According to HSE06, a (100)-oriented monoclinic Ga₂Zn₂Mn₃ surface (C2/m) (4.5 Å thick) (remark: doubtful: it includes the strain energy of another functional's geometry) has a specific surface energy of 1.25 J/m^2.
According to PBEsol, a (010)-oriented orthorhombic CuPt₂ surface (Cmcm) (11.5 Å thick) has a density of states within about 0.2 eV of the Fermi energy of 1.457 states/eV per atom.
At the PBEsol level, a neutral Nb-on-Ti antisite in Ti3Nb2Ge3 (P63/mcm) (32-atom cell) shows a density of states within about 0.4 eV of the Fermi energy of 0.743 states/eV per atom.
According to vdW-DF-cx, the (100) surface of RuO2 (C2/m) (20.7 Å film) has a density of states within about 0.2 eV of the Fermi energy of 0.584 states/eV per atom.
At the r2SCAN+SOC level, Cu substituting for Au in Y3Ru2Au (P4/mmm) (1 in 4) shows a density of states within about 0.4 eV of the Fermi energy of 0.490 states/eV per atom.
At the LDA level, a (100)-oriented monoclinic Mo₈Ti surface (C2/m) (18.0 Å thick) (remark: doubtful: it includes the strain energy of another functional's geometry) shows a specific surface energy of 3.59 J/m^2.
At the HISS+SOC level, a (0001) film of Ca (about 13 Å thick, with La for the outermost Ca) shows a work function Φ of 2.95 eV.
At the vdW-DF3-opt1 level, a (010)-oriented monoclinic NbAlSc₂O₇ surface (Cm) (4.4 Å thick) shows an ionization energy of 5.79 eV.
According to HISS, a sheet of CaTlTeI (R3m) (2 layers) has a calculated direct band gap of 1.379 eV.
According to PBEsol, cubic Mo₁₃Nb₃ (Pm-3m) has a longitudinal wave velocity of the polycrystalline aggregate of 6.503 km s⁻¹, a v_t (polycrystal) of 3.495 km s⁻¹ and a Debye temperature from elastic constants of 464.3 K.
At the mBEEF level, tetragonal CuKC₂ (P4₂/mmc) shows a calculated largest gap near E_F of 2.244 eV and a calculated HOMO-LUMO gap of 2.244 eV.
At the r²SCAN level, Mn_Ni in rhombohedral Ga₄NiPd₃ (R3) (on 1 of 4 sublattice sites) shows a length of lattice vector a of 6.887 Å, a cell parameter along the c axis of 8.405 Å, an average nearest-neighbor distance at the 13-coordinate dopant site of 2.828 Å and a change in cell volume per atom of 1.536 %.
At the LDA level, a (110)-oriented tetragonal Ag₄Zr surface (I4/m) (9.2 Å thick) shows a density of states within about 0.2 eV of the Fermi energy of 0.610 states/eV per atom.
At the HSE03 level, Fe_Cu in cubic CuPd₇ (Fm-3m) (on 1 of 4 sublattice sites) (remark: doubtful) shows a density of states within about 0.4 eV of the Fermi energy of 0.613 states/eV per atom and a net μ_spin per cell of 15.33 Bohr magnetons.
According to SCAN+rVV10, Ta substituting for W in WMo2Cr (P4mm) (1 in 8) (remark: doubtful: it includes the strain energy of another functional's geometry) has a substitution energy E_sub of -0.48 eV.
According to LDA, P_S (3-fold site) in orthorhombic HfCuTlS₃ (Cmcm) (on 1 of 18 sublattice sites) has a calculated largest gap near E_F of 0.722 eV and a calculated HOMO-LUMO gap of 0.000 eV.
According to r²SCAN, ScTi3In3 (P63/m) has an E_form of -0.25 eV/atom.
According to LDA, Bi substituting for As (site 2 of 6) in In3Ga5P2As6 (Cm) (1 in 18) (remark: doubtful: it includes the strain energy of another functional's geometry) has a substitution energy E_sub of 0.96 eV.
At the PBEsol+DMFT level, Au substituting for Pt (site 2 of 5) in Ti5Pt5Ge3Si2 (R3m) (20% Au) shows a largest lasting magnetic moment of any d shell in the paramagnetic regime of 0.562 Bohr magnetons and a max. instantaneous d moment of 1.701 Bohr magnetons.
According to TM, a (110)-oriented L10 NiCo surface (P4/mmm) (6.9 Å thick) has a density of states within about 0.2 eV of the Fermi energy of 1.075 states/eV per atom, a spin polarization near the Fermi level of -70.75 % and a maximum spin magnetic moment on a single atom of 1.958 Bohr magnetons.
At the LDA level, C_P (site 1 of 3) in monoclinic In₈P₃As₂Sb₃ (Cm) (on 1 of 9 sublattice sites) (remark: doubtful: it includes the strain energy of another functional's geometry) shows a substitution energy E_sub of 3.23 eV.
According to mBEEF, Au_Cd (site 1 of 4) in monoclinic Cd₄Mg₃S₆Se (Cm) (on 1 of 8 sublattice sites) has a net μ_spin per cell of 1.002 Bohr magnetons and a maximum spin magnetic moment on a single atom of 0.259 Bohr magnetons.
At the PET-OMAD-S (machine-learned potential) level, orthorhombic PdCs₂Te₂ (Immm) shows a compression modulus of 21 GPa.
Experiment gives CuGaS2 (I-42d) a band gap of 2.44 eV (chalcopyrite). According to RS-DDH, chalcopyrite CuGaS2 (I-42d) has a calculated largest gap near E_F of 2.059 eV and a calculated HOMO-LUMO gap of 2.059 eV.